DFT-r2SCAN run on Ruddlesden-Popper Ca3O7Ti2, +1.5% biaxial strain in (001), no Poisson relaxation finished: mean distance to the nearest neighbour = 2.052 Å, shortest distance from O to its first shell of neighbours = 1.932 Å, longest distance from O to its first shell of neighbours = 2.022 Å
DFT-r2SCAN run on Ir3Si (No. 140), +4.5% biaxial strain in (001), no Poisson relaxation finished: mean distance to the nearest neighbour = 2.516 Å, shortest distance from Si to its first shell of neighbours = 2.439 Å, longest distance from Si to its first shell of neighbours = 2.745 Å
HSE06+D3 run on B2O9S2 (No. 5), +1.5% biaxial strain in (001), no Poisson relaxation finished: mean distance to the nearest neighbour = 1.437 Å, shortest distance from O to its first shell of neighbours = 1.375 Å, longest distance from O to its first shell of neighbours = 1.515 Å
DFT-r2SCAN run on Ba2CuGe3Pt4 (No. 115), lattice fixed to that of Ba2Au4CuGe3 finished: mean distance to the nearest neighbour = 2.774 Å, mean distance from the Pt site to its first shell of neighbours = 2.629 Å
HSE06+D3 run on C4H10 (P21/c), -3.6% biaxial strain in the (001) plane, other dimensions held finished: mean distance to the nearest neighbour = 1.092 Å, shortest distance from C to its first shell of neighbours = 1.090 Å, longest distance from C to its first shell of neighbours = 1.096 Å
DFT-r2SCAN run on PbPdS (No. 29), lattice fixed to that of PdSnS finished: mean distance to the nearest neighbour = 2.489 Å, mean distance from the Pb site to its 4 nearest neighbours = 2.690 Å
DFT-PBEsol run on Al12Cr (No. 204), lattice fixed to that of CrPd12 finished: mean distance to the nearest neighbour = 2.599 Å, mean distance from the Al site to its 11 nearest neighbours = 2.715 Å
r²SCAN+D3(BJ) run on Te3As4 (R-3m), +2.4% biaxial strain in the (0001) plane, other dimensions held finished: mean distance to the nearest neighbour = 2.805 Å, shortest distance from As to its first shell of neighbours = 2.642 Å, longest distance from As to its first shell of neighbours = 3.000 Å
DFT-r2SCAN run on HfNi2Y (No. 123), lattice fixed to that of YHfIr2 finished: mean distance to the nearest neighbour = 2.802 Å, mean distance from the Ni site to its 13 nearest neighbours = 3.004 Å
DFT-r2SCAN run on Al2Ca (No. 166), lattice fixed to that of CaSn2 finished: mean distance to the nearest neighbour = 2.853 Å, mean distance from the Al site to its 7 nearest neighbours = 3.100 Å
HSE06+D3 run on fcc Ar (No. 225), +1.6% biaxial strain in (111), no Poisson relaxation finished: mean distance to the nearest neighbour = 3.939 Å, shortest distance from Ar to its first shell of neighbours = 3.939 Å, longest distance from Ar to its first shell of neighbours = 3.981 Å
DFT-PBEsol run on BPd3Sc (No. 221), lattice fixed to that of LaPd3B finished: mean distance to the nearest neighbour = 2.354 Å, mean distance from the Sc site to its 12 nearest neighbours = 3.074 Å